Task: estimate the ωB97M-V with measured sublimation enthalpies and rev-vdW-DF2's formation energy of the solid result for the reaction ScCp2Cl(g) + 8/3 SiH3Cl(g) → ScSi(s) + 1/6 SiCl4(g) + 2 CpH(g) + 3/2 SiCl2(g) + 3 H2(g) (remark: this method missed its lab check).
Answer: reaction enthalpy ΔH at T = 298 K 3.74 eV

Task: estimate the ωB97M(2) with measured sublimation enthalpies result for the overall reaction PtF6(g) + 3 HCOOH(g) → Pt(s) + 3 CO2(g) + 6 HF(g) (remark: the same calculation in ωB97M-V missed its lab check).
Answer: reaction enthalpy ΔH at T = 298 K -11.22 eV